First-principles data

aqueous Si-N bond cleavage of SiF₂-NH within the ring cluster SiF₂NH(SiH₂NH)₃ (silicon nitride model) by F⁻, 3 additional explicit water molecules, 1 M etchant, associative mechanism by r²SCAN-D4/SMD//B3LYP-D4 (remark: this method missed its lab check) → Gibbs energy of the third transition state relative to the separated reactants (Si-F forms, 25 °C) 49.0 kJ/mol, Gibbs energy of the fourth intermediate relative to the separated reactants (adduct, 25 °C) 3.8 kJ/mol, Gibbs energy of the fourth transition state relative to the separated reactants (Si-N breaks, 25 °C) 15.5 kJ/mol, Gibbs energy of the product complex relative to the separated reactants (25 °C) -38.1 kJ/mol
organosilica glass (SiCOH) with equimolar CH3 and Si (model composition Si₂₂C₂₂O₃₃H₆₆), one NO molecule, at the bottleneck in one periodic cell, closest contact 2.47 Å between O of the gas and H of the glass, opening centred 1.61 Å from the nearest atom of the undisturbed structure by r²SCAN+rVV10 (remark: not checked against measurements; the glass is a bond-switching model; the search can miss sites where the gas takes an electron or reacts; what the saddle joins is unconfirmed; a lower path may be missing; the top is approximate, as no saddle converged) → barrier to permeation (highest point of the easiest path through the glass, relative to the free gas) 0.11 eV, barrier to diffusion (highest point of the easiest path through the glass, relative to the lowest site) 0.39 eV, zero-point correction to the barrier to permeation 0.03 eV
3C-SiC (F-43m), Mg on Si's site, 3C polytype, charge 0, spin 1, about C3v symmetry, nucleus: C with 3 Si at 1.82 Å and 1 Mg at 2.04 Å, 3.44 Å from the atom with the most spin by HSE06 → isotropic ¹³C hyperfine coupling a -2.93 MHz, axial ¹³C hyperfine coupling b (A∥ = a + 2b) -0.43 MHz, net spin on the atom (in its Voronoi cell) 0.010 electrons, net s spin on the atom (in its PAW sphere) -0.001 electrons, net p spin on the atom (in its PAW sphere) 0.007 electrons
bixbyite In2O3 (Ia-3), Hf on In's site next to N on O's site, charge 0, on the In site with 6 O at 2.13 to 2.23 Å, atom: In with 1 N at 2.13 Å and 5 O at 2.17 to 2.27 Å, 2.1 Å from the defect by PBEsol ΔSCF on r²SCAN geometries (remark: such values missed their lab check, which had only other elements) → core-level In 3d binding-energy shift (relative to the same site in the perfect crystal) -0.27 eV, core-level In 3d binding-energy shift (relative to the mean over In's sites in the perfect crystal) -0.26 eV
CH₃CH₂I* → CH₃CHI* + H* on Ir(111) already carrying 2.9 × 10¹⁴ PF₃/cm², slab cell with a surface area of 1.03 nm² by optB88-vdW//rev-vdW-DF2 (remark: the same calculation in rev-vdW-DF2 missed its lab check on clean surfaces' barriers; an adsorbed state may be short-lived; further bonds break past the saddle) → reverse activation barrier from the separately adsorbed products 0.82 eV
wurtzite GaN (P63mc), Al on Ga's site next to interstitial F, charge 0, spin 1/2, about Cs symmetry, nucleus: N with 4 Ga at 1.92 to 1.96 Å, 2.79 Å from the atom with the most spin, mean of 2 alike by PBEsol on HSE06 geometries (remark: this charge is never the stable one) → isotropic ¹⁴N hyperfine coupling a 1.77 MHz, axial ¹⁴N hyperfine coupling b (A∥ = a + 2b) 1.28 MHz, quadrupole coupling eQVzz/h of ¹⁴N -0.49 MHz, net spin on the atom (in its Voronoi cell) 0.020 electrons
beta-silicon nitride, Na at an interstitial site, charge state +1 by PBEsol (remark: rough, as an atom is too loosely held to be harmonic) → on-site force constant of Na (softest direction) 0.4 eV/Å², on-site force constant of Na (intermediate direction) 6.5 eV/Å², on-site force constant of Na (stiffest direction) 6.5 eV/Å²
a shorted capacitor of wurtzite Al0.86B0.14N (0001) between Ir(111) electrodes, 8 cation planes thick, ordered alloy with zigzag chains of the rarer cation, fcc Ir strained to fit the film, abrupt single-domain model by r²SCAN+rVV10 (remark: not checked against measurements) → lower principal strain of the electrode to fit the film (positive if tensile) -1.8 %, higher principal strain of the electrode to fit the film (positive if tensile) -1.5 %
Ru(0001) surface with a 1/4 ML p(2×2) oxygen adlayer in hcp hollow sites, C atom (bonded to H and 2 C; one of 5 alike) of intact adsorbed aniline, surface coverage 0.99 nm⁻² by r²SCAN ΔSCF on r²SCAN+rVV10 geometries (remark: not checked against measurements) → core-level C 1s binding-energy shift (relative to C bonded to H and 2 C in gaseous aniline, a mean over 5 such atoms, after adding the adsorbate-free surface's work function) -0.36 eV, initial-state part of the C 1s shift (relative to C bonded to H and 2 C in gaseous aniline, a mean over 5 such atoms, after adding the adsorbate-free surface's work function) 1.42 eV, final-state (screening) part of the C 1s shift (relative to C bonded to H and 2 C in gaseous aniline, a mean over 5 such atoms, after adding the adsorbate-free surface's work function) -1.78 eV
antimonselite (antimony triselenide), Sb-site Pd, Wyckoff 4c, CN = 5 (Se), d_avg = 2.84 Å by DD-RSH-CAM (remark: less sure for a partly filled d or f shell) → transition level above valence band (+1/0) 0.13 eV, transition level below conduction band (+1/0) 1.24 eV, transition level above valence band (0/-1) 0.50 eV, transition level below conduction band (0/-1) 0.88 eV
amorphous indium gallium zinc oxide with an atomic ratio of In:Ga:Zn = 3:1:1, In atom (bonded to 4 O and 1 H; to 5 O without the defect; 1.93 Å from the defect) at an O vacancy holding one H (charge -1; as H on metal; the missing O was bonded to 2 In, 1 Ga and 1 Zn; nearest metals Zn at 2.0 Å, Ga at 2.1 Å, In at 2.3 Å, In at 2.5 Å and In at 3.2 Å) by r2SCAN (remark: not checked against measurements; a learned potential made the glass; it may ionize in a larger cell; metals trap two of the electrons, and in HSE06 such forms are almost never as stable as charge +1; without the cell's charged background, about 0.2 eV higher per unit of positive charge; with the core hole its sign may differ) → initial-state In 1s binding-energy shift (relative to its element's mean in the defect-free film) 0.02 eV, initial-state In 1s binding-energy shift (relative to the same atom without the defect) -0.22 eV
amorphous In-Ga oxide (In:Ga = 3:1), In atom (bonded to 6 O at 2.10 to 2.36 Å) (the 2nd highest in coupling of 3 such), defect-free, quenched sample 8 by LAK on r²SCAN geometries (remark: such values missed their lab check, which had only other elements; a learned potential made the glass) → quadrupole coupling C_Q of ¹¹⁵In -178 MHz
amorphous SiO2 with 4.1 OH per nm², band of the antisymmetric C-H stretch of CH3 bonded to N (the 3rd highest in wavenumber of 3 such; one mode per cell) at the reacting site before the step O-H* + (O)2Hf(NEtMe)2* → (O)3Hf(NEtMe)* + HNEtMe (earlier: Hf(NEtMe)4 binds at O-H and loses NEtMe as HNEtMe, then the grafted group loses NEtMe as HNEtMe to another O-H), 1.5 nm² cell by rev-vdW-DF2 (remark: one small patch, and a learned potential made the glass) → mean length of the stretching bonds 1.109 Å
GaN (wurtzite), Be content 8.33% and Si content 8.33% of cation sites, zero pressure, single Ga₄₀Be₄Si₄N₄₈ SQS realization, uniform (no nucleation or domain walls) switching through the layered hexagonal structure by HSE06 on r²SCAN+rVV10 geometries (remark: not checked against measurements) → switching barrier 457.7 meV per formula unit
aqueous-phase scission of the tin–oxygen bond in Sn(OH)₃-OSn(OH)₃ (a molecular model for SnO₂) by H₃PO₄, plus 3 explicit H2O, etchant conc. 1 M, route beginning with attachment of the incoming group to the metal by ωB97M-V/SMD//B3LYP-D4 (remark: this method missed its lab check; includes the metal's uptake of water; the metal may hold too few waters; forms with a further bridge, which can be much lower, were left out) → electronic energy of the reactant complex relative to the separated reactants -171.4 kJ/mol, electronic energy of the intermediate relative to the separated reactants (with the bond whole and a new group other than water on the metal) -216.7 kJ/mol, electronic energy of the second transition state relative to the separated reactants (Sn-O breaks) -158.3 kJ/mol, electronic energy of the product complex relative to the separated reactants -183.8 kJ/mol
pristine Ta(110), band of the skeletal bend at CH bonded to two C and Ru (mixed with the skeletal bend at Ru bonded to five C and four Ta; bend of CH bonded to two C and Ru; the higher in wavenumber of 2 such; 2 modes per cell) at the reacting site after the step RuCp2 → Ru(C5H5)* + C5H5*, 1.2 nm² per periodic cell by r²SCAN+rVV10 (remark: not checked against measurements; the product may have lower forms) → infrared intensity (per cell, field normal to the surface) 0.0 km/mol
amorphous ternary oxide containing indium and gallium in a mole ratio of 1 to 2, In atom (with a share of the trapped electrons; neighbours O at 2.11, 2.12, 2.24 and 2.24 Å; nearest metal Ga at 2.64 Å; 1.62 Å from the defect) at an O vacancy (charge 0; the missing O was bonded to 2 In and 1 Ga; nearest metals In at 1.6 Å, Ga at 1.8 Å, In at 2.7 Å, Ga at 3.0 Å and Ga at 3.3 Å) by LAK on r²SCAN geometries (remark: such values missed their lab check, which had only other elements; a learned potential made the glass) → quadrupole coupling C_Q of ¹¹⁵In -226 MHz, field-gradient asymmetry η 0.57
Ti(CH₃)* dissociation to Ti(CH₂)* and H* on C54-phase TiSi₂(131) with mixed Si/Ti termination (indexed with a < b < c) by r²SCAN+rVV10//rev-vdW-DF2 (remark: the same calculation in rev-vdW-DF2 missed its lab check) → activation barrier from the adsorbed reactant 1.13 eV
magnesium oxide, H-Sc pair (Hᵢ–Sc_Mg), charge +1, spin 1/2, about C3v symmetry, nucleus: O with 1 H at 1.98 Å, 5 Mg at 2.08 to 2.23 Å and 1 Sc at 2.13 Å, 1.98 Å from the atom with the most spin, mean of 3 alike by DD-PBE0 on HSE06 geometries (remark: this charge is never the stable one) → isotropic ¹⁷O hyperfine coupling a -59.0 MHz, axial ¹⁷O hyperfine coupling b (A∥ = a + 2b) -16.6 MHz, quadrupole coupling eQVzz/h of ¹⁷O 0.40 MHz, net spin on the atom (in its Voronoi cell) 0.095 electrons
the reaction AlH(CH3)2* → Al(CH3)2* + H* on Al/Ni-terminated NiAl(110) precovered with 22.4 Ni per nm², 0.94 nm² cell by RPBE//rev-vdW-DF2 (remark: the surface itself rearranges; the program warned about an electronic state; the layer rearranges into a higher form than its reference, and a lower one may exist; an adsorbed state may be short-lived; it may split as it lands) → activation barrier from the adsorbed reactant 0.76 eV
aluminum nitride, Al-site Re, M_tot = 1 μ_B at q = +3, M_tot = 2 μ_B at q = +2 by HISS → mass-weighted displacement ΔQ between the charge states (+3/+2) 1.31 amu^½ Å, largest displacement of an atom between the charge states (+3/+2) 0.08 Å
the aqueous conversion of [Sc(SO4)(OH)(H2O)5] (pentagonal bipyramidal, singlet, ligand bound by 1 sulfuryl O) to [Sc(SO4)(OH)(H2O)3] (octahedral, singlet, ligand bound by 2 sulfuryl O), balanced by liquid water; ligand, in any protonation state: sulfate by r²SCAN-D4/SMD//B3LYP-D4 with no outer waters (remark: not checked against measurements) → standard Gibbs energy change at 25 °C -7.3 kJ/mol
amorphous ternary oxide containing indium and zinc in a mole ratio of 2 to 1, O atom (bonded to 2 In and 2 Zn; 2.60 Å from the defect) at interstitial H (charge -1; as a hydroxyl; nearest metals Zn at 2.5 Å, Zn at 2.7 Å, In at 2.7 Å, In at 3.0 Å and In at 3.0 Å) by HSE06 on r²SCAN geometries (remark: such values missed their lab check; a learned potential made the glass; the structure isn't a minimum in HSE06; it may ionize in a larger cell; metals trap two of the electrons, and in HSE06 such forms are almost never as stable as charge +1; includes a lasting rearrangement of the glass) → quadrupole coupling C_Q of ¹⁷O -1.90 MHz
homogeneous gas-phase protolytic reaction between SiH₂ClN(CH₃)₂ and HCl producing SiHCl₂N(CH₃)₂ and H₂ by transition-state theory with Eckart tunneling on ωB97M-V//ωB97X-D3(BJ) (remark: this method missed its lab check on rates) → log10 of the reaction probability per collision (100 °C, high-pressure limit) -22.1, log10 of the reaction probability per collision (200 °C, high-pressure limit) -18.2, log10 of the reaction probability per collision (300 °C, high-pressure limit) -15.7, log10 of the reaction probability per collision (400 °C, high-pressure limit) -13.9
the aqueous oxidation of the Si-Si bond of SiHF-Si on an edge of a ten-atom cage cut from silicon and capped with H, as on a (100) face (a cluster model of silicon) by H2SO5, 3 further explicit waters, etchant at 1 mol/L, its parts already together, multistep oxidation by ωB97M-V/C-PCM//B3LYP-D4 (remark: this method missed its lab check) → Gibbs energy barrier at 25 °C (largest rise from the reactants or any minimum reached first) 113.8 kJ/mol, log10 of the Eyring rate per bond in s⁻¹ (25 °C, 1 mol/L of preassociated etchant) -7.1
amorphous In-Ga-Zn oxide (In:Ga:Zn = 2:3:1), O atom (neighbours Ga at 1.95 Å (which has 4 O), In at 2.09 Å (4 O), In at 2.26 Å (5 O), In at 2.43 Å (6 O); 2.96 Å from the defect) at an O vacancy holding one H (charge +1; as H on metal; the missing O was bonded to 2 In and 2 Ga; nearest metals Ga at 1.9 Å, In at 2.3 Å, Ga at 2.5 Å, In at 2.8 Å and Ga at 3.6 Å) by r²SCAN ΔSCF (remark: not checked against measurements; a learned potential made the glass; without the cell's charged background, about 0.2 eV higher per unit of positive charge) → core-level O 1s binding-energy shift (relative to its element's mean in the defect-free film) 0.68 eV
interstitial H atom near the interface of Al₀.₅Ga₀.₅N strained in-plane to GaN(0001), 6.3 Å into the Al0.5Ga0.5N from interface 1, the Ga face, (0001), of GaN against Al0.5Ga0.5N, bonded to 1 Ga + 1 N at charge +1, bonded to 2 Al + 1 Ga at charge -1, Fermi level at the VBM of GaN, against H2 molecules by HSE06 (remark: one site in one model; the H stays a proton, with its electrons on the stack's own atoms; not checked against measurements) → formation energy (charge 0) 2.97 eV
polar Pca2₁ phase of ZrO₂ with 6.25 cat.% Y and 3.12 cat.% W, 0 GPa, Zr₂₉Y₂WO₆₄ quasirandom supercell, single configuration, single domain, 1-axis on the long axis, 3-axis on the polarization vector as defined from cubic fluorite by r2SCAN (remark: not checked against measurements) → elastic constant C44 83 GPa, elastic constant C55 77 GPa, elastic constant C66 114 GPa
cubic palladium (#225), P diffusing interstitially, in 1 bar PH₃ + 1 bar H₂, dilute limit assumed, compound phases excluded by RPBE + harmonic transition-state theory on rescaled r²SCAN geometries and vibrations (remark: not checked against measurements; run without spin, though r2SCAN would give the crystal moments; beyond the dilute limit, so only a formal value) → log10 of the permeability in atoms/(m s) (100 °C) 21.5, log10 of the permeability in atoms/(m s) (400 °C) 22.4, log10 of the permeability in atoms/(m s) (800 °C) 23.0
bare GaAs(110), etch step (*As)(*Br)GaBr2 → the surface without it + GaBr3(g) (GaBr3 leaving; once the site has reacted with 3 Br2), 1.35 nm² cell by HSE06-D3(BJ)//r²SCAN+rVV10 (remark: not checked against measurements; no saddle was found) → activation barrier 1.36 eV
m-hafnia, Sn-C pair (Sn_Hf–C_O), O site, CN = 3 (Hf), d_avg = 2.08 Å, M = 1 μB (q = +3), 0 μB (q = +2) by HISS (remark: it has rearranged away from the named sites; one charge is never the lowest (negative U); such values missed their lab check) → relaxation energy (charge +3, from the geometry of charge +2) 1.29 eV, Huang Rhys factor (charge +3, from the geometry of charge +2) 32, effective phonon energy (charge +3, along the +3/+2 configuration coordinate) 36 meV, relaxation energy (charge +2, from the geometry of charge +3) 1.55 eV, Huang Rhys factor (charge +2, from the geometry of charge +3) 34, effective phonon energy (charge +2, along the +3/+2 configuration coordinate) 42 meV
amorphous indium gallium zinc oxide with an atomic ratio of In:Ga:Zn = 2:1:1, Zn atom (bonded to 5 O at 1.99 to 2.15 Å), pristine structure from quench run 8 by LAK on r²SCAN geometries (remark: such values missed their lab check; a learned potential made the glass) → quadrupole coupling C_Q of ⁶⁷Zn 19.6 MHz